Calculations on Mg-Ta co-doped wurtzite GaN with 8.33% Mg and 4.17% Ta on the cation sites (stress-free, one Ga42Mg4Ta2N48 SQS, homogeneous ferroelectric reversal along the path through the layered-hexagonal nonpolar reference) with HSE06 on r²SCAN+rVV10 geometries (remark: not checked against measurements) yield an energy barrier for polarization reversal of 393.5 meV per formula unit. With HSE06 on r²SCAN+rVV10 geometries, we obtain for Hf0.5Zr0.5O2:(Mg,W) in the polar Pca2₁ phase, on 6.25% and 6.25% of cation sites respectively (stress-free, single Hf14Zr14Mg2W2O64 special quasirandom structure, collective polarization reversal through the nonpolar tetragonal intermediate) (remark: not checked against measurements; the tetragonal structure is distorted) an energy barrier for polarization reversal of 37.3 meV per formula unit. Calculations on polar orthorhombic (Pca21) HfO2 with Sr on 6.25% of the cation sites and compensating vacancies on 3.12% of the O sites ((001) film at -2% biaxial strain, one quasi-random Hf30Sr2O62 cell, uniform polarization reversal through the tetragonal structure) with PBEsol (remark: not checked against measurements; the tetragonal structure is distorted) yield an energy barrier for polarization reversal of 70.0 meV per formula unit, an end-point energy difference of the switching path (final minus initial) at fixed dopant arrangement of 69.0 meV per formula unit and a ferroelectric polarization Ps along c, half of the total reversal 2P_s of 45.9 μC/cm². Calculations on polar orthorhombic (Pca21) Hf0.25Zr0.75O2 with Gd on 6.25% of the cation sites and compensating vacancies on 1.56% of the O sites (stress-free, one quasi-random Zr23Hf7Gd2O63 cell, uniform polarization reversal with the polar and spacer layers swapping roles) with HSE06 on r²SCAN+rVV10 geometries (remark: not checked against measurements) yield an energy barrier for polarization reversal of 36.8 meV per formula unit. With LDA, we obtain for wurtzite AlN with Mg on 6.25% of the cation sites and compensating vacancies on 2.08% of the N sites (stress-free, one Al45Mg3N47 SQS, homogeneous ferroelectric reversal along the path through the layered-hexagonal nonpolar reference) (remark: not checked against measurements) an energy barrier for polarization reversal of 141.0 meV per formula unit and an end-point energy difference of the switching path (final minus initial) at fixed dopant arrangement of 2.6 meV per formula unit. With HSE06 on r²SCAN+rVV10 geometries, we obtain for polar o-HfO2 with 12.5% of the cations replaced by Sc and 3.12% of the O sites left vacant as compensation ((111)-oriented film at +2% epitaxial strain, biaxial, one Hf28Sc4O62 special quasirandom structure, uniform switching through the Pbcm phase, oxygen ions passing through the cation planes) (remark: not checked against measurements) an energy barrier for polarization reversal of 178.9 meV per formula unit. Calculations on ZrO2 in the polar orthorhombic Pca2_1 structure with Sc replacing 6.25% of the cations and O vacancies on 1.56% (compensating) and 3.12% (uncompensated) of the O sites (stress-free, single Zr30Sc2O61 special quasirandom structure, collective polarization reversal through the Pbcm intermediate with oxygen crossing the cation planes) with LDA (remark: not checked against measurements) yield an energy barrier for polarization reversal of 119.1 meV per formula unit, an end-point energy difference of the switching path (final minus initial) at fixed dopant arrangement of 13.1 meV per formula unit and a ferroelectric polarization Ps along c, half of the total reversal 2P_s of 65.6 μC/cm². With LDA, we obtain for Mg-Ta co-doped wurtzite GaN with 16.7% Mg and 8.33% Ta on the cation sites (stress-free, one Ga36Mg8Ta4N48 SQS, homogeneous ferroelectric reversal along the path through the layered-hexagonal nonpolar reference) (remark: not checked against measurements) an energy barrier for polarization reversal of 306.8 meV per formula unit, an end-point energy difference of the switching path (final minus initial) at fixed dopant arrangement of 4.4 meV per formula unit and a ferroelectric polarization Ps along c, half of the total reversal 2P_s of 131.1 μC/cm². With PBEsol, we obtain for polar o-HfO2 with 6.25% of the cations replaced by La and 1.56% of the O sites left vacant as compensation ((001) film, in-plane biaxial strain +1%, a single quasi-random Hf30La2O63 configuration, best (lowest) unconstrained path found for reversing P in 32 f.u.) (remark: not checked against measurements) an energy barrier for polarization reversal of 32.6 meV per formula unit. With PBEsol, we obtain for ZrO2:(Mg,Nb) in the polar Pca2₁ phase, on 6.25% and 12.5% of cation sites respectively (stress-free, single Zr26Nb4Mg2O64 special quasirandom structure, collective polarization reversal through the Pbcm intermediate with oxygen crossing the cation planes) (remark: not checked against measurements) an energy barrier for polarization reversal of 132.8 meV per formula unit, an end-point energy difference of the switching path (final minus initial) at fixed dopant arrangement of 4.7 meV per formula unit and a ferroelectric polarization Ps along c, half of the total reversal 2P_s of 68.5 μC/cm². Calculations on Sr-Hf co-doped wurtzite GaN with 12.5% Sr and 12.5% Hf on the cation sites (stress-free, one Ga36Sr6Hf6N48 SQS, homogeneous ferroelectric reversal along the path through the layered-hexagonal nonpolar reference) with PBEsol (remark: not checked against measurements) yield an energy barrier for polarization reversal of 302.8 meV per formula unit, an end-point energy difference of the switching path (final minus initial) at fixed dopant arrangement of -4.6 meV per formula unit and a ferroelectric polarization Ps along c, half of the total reversal 2P_s of 118.3 μC/cm². With r²SCAN+rVV10, we obtain for aluminum- and yttrium-doped Pca2_1 HfO2 with the two dopants on 3.12% and 3.12% of the cation sites respectively and 1.56% of the O sites vacant for charge compensation (σ = 0, one Hf30AlYO63 SQS supercell, coherent polarization reversal with polar/spacer layer exchange) (remark: not checked against measurements; another path to the same state is lower) an energy barrier for polarization reversal of 83.9 meV per formula unit. Calculations on HfO2:(Sc,V) in the polar Pca2₁ phase, on 3.12% and 3.12% of cation sites respectively (zero external stress, single Hf30ScVO64 SQS cell, lowest-lying free (unconstrained) switching path found, 32-f.u. cell) with r²SCAN (remark: not checked against measurements) yield an energy barrier for polarization reversal of 50.2 meV per formula unit. With r²SCAN+rVV10, we obtain for polar o-Hf0.5Zr0.5O2 with 6.25% of the cations replaced by Lu and 1.56% of the O sites left vacant as compensation ((001)-oriented film at 0% epitaxial strain, biaxial, one Hf15Zr15Lu2O63 special quasirandom structure, uniform switching through the Pbcm phase, oxygen ions passing through the cation planes) (remark: not checked against measurements) an energy barrier for polarization reversal of 153.9 meV per formula unit, an end-point energy difference of the switching path (final minus initial) at fixed dopant arrangement of 3.0 meV per formula unit and a ferroelectric polarization Ps along c, half of the total reversal 2P_s of 66.6 μC/cm². With LDA, we obtain for polar o-Hf0.5Zr0.5O2 with 3.12% of the cations replaced by Mg and 1.56% of the O sites left vacant as compensation ((001) thin film, in-plane biaxial strain +1%, one Zr16Hf15MgO63 quasirandom supercell, homogeneous ferroelectric switching along the polar/spacer layer-exchange path) (remark: not checked against measurements) an energy barrier for polarization reversal of 41.0 meV per formula unit, an end-point energy difference of the switching path (final minus initial) at fixed dopant arrangement of 16.6 meV per formula unit and a ferroelectric polarization Ps along c, half of the total reversal 2P_s of 50.1 μC/cm². With r²SCAN+rVV10, we obtain for ZrO2:(Ca,W) in the polar Pca2₁ phase, on 6.25% and 6.25% of cation sites respectively (stress-free, single Zr28Ca2W2O64 special quasirandom structure, collective polarization reversal through the Pbcm intermediate with oxygen crossing the cation planes) (remark: not checked against measurements) an energy barrier for polarization reversal of 118.5 meV per formula unit, an end-point energy difference of the switching path (final minus initial) at fixed dopant arrangement of 0.5 meV per formula unit and a ferroelectric polarization Ps along c, half of the total reversal 2P_s of 67.2 μC/cm². Calculations on polar orthorhombic (Pca21) ZrO2 with N on 3.12% of the anion sites and compensating vacancies on 1.56% of the O sites ((001) film at +2% biaxial strain, Zr32O61N2 cell, uniform polarization reversal through the tetragonal structure) with r²SCAN+rVV10 (remark: not checked against measurements; the path passes a structure below both polar states; the tetragonal structure is distorted) yield an energy barrier for polarization reversal of 25.3 meV per formula unit. With HSE06 on r²SCAN+rVV10 geometries, we obtain for wurtzite AlN with Mg and Zr substituting for 25% and 25% of all cations, respectively, and successively filling neighboring (0001) planes (stress-free Al24Mg12Zr12N48 supercell, lowest-barrier unconstrained polarization reversal pathway found in 48 f.u.) (remark: not checked against measurements; its saddle is one of uniform reversal) an energy barrier for polarization reversal of 45.8 meV per formula unit. With r²SCAN+rVV10, we obtain for ZrO2:(Sr,W) in the polar Pca2₁ phase, on 3.12% and 3.12% of cation sites respectively (stress-free, single Zr30SrWO64 special quasirandom structure, collective polarization reversal through the Pbcm intermediate with oxygen crossing the cation planes) (remark: not checked against measurements) an energy barrier for polarization reversal of 126.0 meV per formula unit, an end-point energy difference of the switching path (final minus initial) at fixed dopant arrangement of 0.6 meV per formula unit and a ferroelectric polarization Ps along c, half of the total reversal 2P_s of 67.1 μC/cm². With PBEsol, we obtain for polar o-ZrO2 with 6.25% of the cations replaced by Ca and 3.12% of the O sites left vacant as compensation ((001) film, in-plane biaxial strain +2%, a single quasi-random Zr30Ca2O62 configuration, best (lowest) unconstrained path found for reversing P in 32 f.u.) (remark: not checked against measurements; the polar phase is strongly distorted; its saddle is one of uniform reversal) an energy barrier for polarization reversal of 20.5 meV per formula unit. Calculations on Zn-Ti co-doped wurtzite AlN with 16.7% Zn and 16.7% Ti on the cation sites (biaxially strained (+1%) (0001) film, single Al32Zn8Ti8N48 SQS, coherent polarization reversal through the layered hexagonal phase) with r²SCAN+rVV10 (remark: not checked against measurements) yield an energy barrier for polarization reversal of 261.0 meV per formula unit, an end-point energy difference of the switching path (final minus initial) at fixed dopant arrangement of -2.4 meV per formula unit and a ferroelectric polarization Ps along c, half of the total reversal 2P_s of 123.7 μC/cm². Calculations on wurtzite GaN with Lu on 33.3% of the cation sites ((0001) film at -2% biaxial strain, one quasi-random Ga32Lu16N48 cell, lowest unconstrained path found for polarization reversal in 48 formula units) with r²SCAN (remark: not checked against measurements) yield an energy barrier for polarization reversal of 70.4 meV per formula unit. Calculations on polar o-HfO2 with 3.12% of the cations replaced by Be and 1.56% of the O sites left vacant as compensation ((001)-oriented film at 0% epitaxial strain, biaxial, one Hf31BeO63 special quasirandom structure, uniform switching through the Pbcm phase, oxygen ions passing through the cation planes) with r²SCAN+rVV10 (remark: not checked against measurements) yield an energy barrier for polarization reversal of 171.8 meV per formula unit, an end-point energy difference of the switching path (final minus initial) at fixed dopant arrangement of 14.8 meV per formula unit and a ferroelectric polarization Ps along c, half of the total reversal 2P_s of 70.4 μC/cm². Calculations on polar o-Hf0.5Zr0.5O2 with 3.12% of the cations replaced by Sr and 1.56% of the O sites left vacant as compensation ((001) thin film, in-plane biaxial strain -1%, one Zr16Hf15SrO63 quasirandom supercell, homogeneous ferroelectric switching along the polar/spacer layer-exchange path) with HSE06 on r²SCAN+rVV10 geometries (remark: not checked against measurements) yield an energy barrier for polarization reversal of 58.1 meV per formula unit.